First-principles data

Within DFT-HSE06, a (11-20)-oriented ordered Ga0.25Al0.75As0.75Sb0.25 surface [P3m1] (t_film = 10.2 Å) is found to have an ionization potential of 5.43 eV.
Within DFT-PBEsol, the Mo-Rh-Co compound Mo2RhCo [Pmmm] is found to have a lattice constant a of 2.676 Å, a lattice constant b of 3.769 Å, a lattice constant c of 5.324 Å, a density of 10.94 g/cm³, a mean distance to the nearest neighbour of 2.605 Å and a mean distance from Mo to its 12 nearest neighbours of 2.668 Å.
A neutral Al_Mg center (14-fold site) in Mg-La-Al compound Mg4La5Al [P4/mmm] (40 atoms/cell) was studied in DFT-PBEsol, where its density of states within about 0.4 eV of the Fermi level equals 0.942 states/eV per atom.
the Ti-Cr-Mn-Ir compound Ti6CrMn2Ir3 [Cmmm] was studied in PET-OMat-S (machine-learned potential), where its energy of formation equals -0.67 eV per atom.